Calculated properties

Compound, Space group, Theory, Result
rhombohedral Cs4Rb3KBr8, R-3m, r2SCAN+rVV10, mean Bader charge (Cs) 0.83 e; mean Bader charge (Rb) 0.84 e; mean Bader charge (K) 0.85 e; mean Bader charge (Br) -0.84 e
triclinic TlAuI2Br6, P-1, r2SCAN+rVV10, "band centre from the valence band top (filled shells, I 5p) -1.78 eV; electrons per atom (filled shells, Br 4p) 5.2; band centre from the valence band top (filled shells, Br 4p) -2.09 eV"